{"compound": "diamond cubic Si", "space_group": "Fd-3m", "system": "Cd on Si's site, charge -1, spin 1/2, about Cs symmetry, nucleus: Si with 4 Si at 2.36 Å, 3.72 Å from the atom with the most spin, mean of 2 alike", "method": "HSE06", "remark": "sensitive to the k-mesh; the isotropic part lacks core polarization", "²⁹Si isotropic hf coupling (A_xx + A_yy + A_zz)/3 [MHz]": -21.3, "anisotropic part b of the silicon-29 hyperfine interaction (where A∥ = a + 2b) [MHz]": -4.81}